DFT results

When the (001) surface of Pd4Ag (space group Immm) (20.8 Å film) is calculated with rVV10 (remark: doubtful: it includes the strain energy of another functional's geometry), the surface energy γ is 1.9 J m⁻².
When a Pd substitutional on Rh in rhombohedral Ca4RhAg3 (space group R-3m) (substituted fraction x = 1/4) is calculated with SevenNet-0 (machine-learned potential), the substitutional energy is -0.7 eV.
When Lu substituting for Sc in LaScP (space group I4/mmm) (1 in 10) is calculated with r2SCAN+SOC, the D(E) averaged from about 0.4 eV below to about 0.4 eV above E_F is 1.101 states/eV per atom.
When an In substitutional on Ag (13-fold site) in hexagonal Pd2Ag7 (space group P-62m) (substituted fraction x = 1/21) is calculated with r2SCAN, the D(E) averaged from about 0.4 eV below to about 0.4 eV above E_F is 0.305 states/eV per atom.
When tetragonal Cs2NiBr5(100) surface (space group I4mm) (thickness t = 7.5 Å) is calculated with HSE06, the calculated E_gap is 1.2 eV.
Experiment gives undoped MgSe (zinc blende, F-43m) a band gap of 4.05 eV (300 K). When a Pt substitutional on Mg in zincblende magnesium selenide (substituted fraction x = 1/27) is calculated with r2SCAN, the calculated largest E_g near the Fermi energy is 1.544 eV and the calculated electronic gap between occupied and empty levels is 0.000 eV.
When a neutral B vacancy in orthorhombic FeIrB (space group Fdd2) (24-atom supercell) is calculated with PBEsol+DMFT, the maximum long-time d-shell magnetic moment in the paramagnetic phase is 2.643 μB and the largest equal-time local magnetic moment of any d shell is 2.841 μB.
When Ti3VC2Sb2 (space group P3m1) is calculated with PET-OMAD-S (machine-learned potential), the atomic volume is 14 Å^3/atom.
We ran r2SCAN on tetragonal Hf2PdAu3 (space group P4mm) and found that its D(E) averaged from about 0.4 eV below to about 0.4 eV above E_F is 0.277 states/eV per atom.
When monoclinic Ca2AlF8(100) surface (space group C2/m) (thickness t = 13.1 Å) is calculated with r2SCAN, the D(E) averaged from about 0.2 eV below to about 0.2 eV above E_F is 1.007 states/eV per atom.
When cubic BaSrMgTaO6 (space group F-43m) is calculated with r2SCAN, the D(E) averaged from about 0.4 eV below to about 0.4 eV above E_F is 0.673 states/eV per atom.
We ran vdW-DF-cx on a neutral Y vacancy in cubic YAg5 (space group F-43m) (24-atom supercell) and found that its D(E) averaged from about 0.4 eV below to about 0.4 eV above E_F is 0.473 states/eV per atom.